Crystal & Symmetry & Case & Method & Remark & Net spin moment of the cell [μB] & Largest spin moment on one atom [μB] \\
\hline
demicheleite-(Cl) (bismuth thiochloride) & Pnma, orthorhombic & neutral Bi vacancy (V$_{\mathrm{Bi}}$), 24-site supercell & PBE+D3 & - & 1 & 0.071 \\
TaNbO5 & Pmm2 & Hf substituting for Ta (5-fold site), 1 in 4 & DFT-PBE & doubtful & 0.257 & 0.023 \\
M'-yttrium orthotantalate & - & neutral Y vacancy (V$_{\mathrm{Y}}$), 24-site supercell & PW91 & - & 3 & 0.533 \\
rutile-type nickelous fluoride & - & neutral H at an interstitial site (H$_{\mathrm{i}}$), 24-site supercell & PBEsol+U & doubtful: the moment doesn't fit the electron count, so bands are partly filled on this k-mesh & 0.536 & 1.762 \\
SbSBr & Pnma & neutral S-on-Br antisite, 24-atom cell & DFT (LDA) & doubtful: the moment doesn't fit the electron count, so bands are partly filled on this k-mesh & 0.899 & 0.319 \\
Zr$_3$Hf$_3$N$_4$O$_6$ & Cm, monoclinic & vanadium substitutional on Hf (site 3 of 3), x_V = 16.7% & DFT-r2SCAN & - & 1 & 0.843 \\
wolframite nickel tungsten oxide & - & Cr substitutional on Ni (Cr$_{\mathrm{Ni}}$), substitution level 1/4 & rSCAN & - & 8.001 & 2.787 \\
ordered BeSe$_{0.75}$S$_{0.25}$ & P$\bar{4}$3m, cubic & Br substitutional on S (Br$_{\mathrm{S}}$), substitution level 1/4 & DFT-PBEsol & doubtful & 0.105 & 0.002 \\
ZnSnS$_2$ & - & In substitutional on Sn (In$_{\mathrm{Sn}}$) in a sheet, x_In = 11.1% & DFT-PBE & - & 1 & 0.202 \\
calcite calcium carbonate & R$\bar{3}$c, rhombohedral & Cl substitutional on O (Cl$_{\mathrm{O}}$), substitution level 1/24 & AM05 & - & 1 & 0.346 \\
Ga$_3$InTeSe$_3$ & P3m1, trigonal & P substitutional on Te (P$_{\mathrm{Te}}$), 1 in every 4, with -0.75% equibiaxial strain parallel to (0001) in the ordered crystal's frame & PBE+D3(BJ) & doubtful: the moment doesn't fit the electron count, so bands are partly filled on this k-mesh & 0.555 & 0.048 \\
GaAlInN$_3$ & Pmm2, orthorhombic & neutral In vacancy (V$_{\mathrm{In}}$) (site 2 of 2), 24-site supercell & WC & - & 3 & 0.249 \\